Calculated properties

freestanding (110)-oriented rutile SnO₂ (P42/mnm) film 6 cation layers thick, 2×1 surface cell, unpassivated surfaces, 2 Ga_Sn and 1 V_O per 43 Å² supercell, dopants in the first (outermost) cation layer | PBEsol on r2SCAN+rVV10 geometries (remark: not checked against measurements) | solution energy (taking up β-Ga2O3 and giving off rutile SnO2) 0.269 eV per Ga | vacuum-level offset of the doped film minus that of the undoped film (dopant-side face relative to the opposite face) 0.10 eV
free-standing (1̄11) slab of monoclinic (P21/c) ZrO₂ with 6 cation layers, Ga-doped at the slab center, 2 Ga on Zr sites and 1 oxygen vacancy per 44 Å², unpassivated | r2SCAN on r2SCAN+rVV10 geometries (remark: not checked against measurements) | dopant solution energy per Ga atom, β-Ga₂O₃ consumed and monoclinic ZrO₂ released 1.272 eV per Ga | absolute change in vacuum-level offset upon doping 0.10 eV